First-principles data

Task: estimate the PBEsol, on the structure from r²SCAN result for Sc2Mn2Zn6Cd4LuTl3S18 [P-3m1, #164].
Answer: electronic permittivity in PBEsol 7.27